- Co2PtNi8 (C2/m), (100) surface, 6.1 Å film: DFT-PBEsol density of states within about 0.2 eV of the Fermi level 1.464 states/eV per atom, spin polarisation near the Fermi level -76.63 %, largest spin moment on one atom 2.036 μB